First-principles data

DFT-PBE predicts that InAu2Ag (F222) (remark: doubtful: it includes the strain energy of another functional's geometry) has an energy relative to the composition-weighted average of Au3In and Ag3In in their I4/mmm forms of -51.92 meV atom⁻¹.